According to DFT-PBEsol, the band of the bend of OH bonded to Si (mixed with the Si-O stretch of OH bonded to Si; motion of the slab's own bonds; the lower in wavenumber of 2 such; 2 modes per cell) at the reacting site after the step O-SiMe3* + MoO2Cl2 → O-MoO2Cl* + SiMe3Cl (earlier: SiMe3(NMe2) binds at O-H and loses NMe2 as HNMe2) on α-cristobalite SiO2(101) with 4.9 single silanols per nm² (1.6 nm² cell) (remark: not checked against measurements; the product may have lower forms; less sure, as it couples to atoms that were held; rough, from few k-points) has a per-cell infrared absorption intensity summed over x and y in the surface plane of 530 km/mol.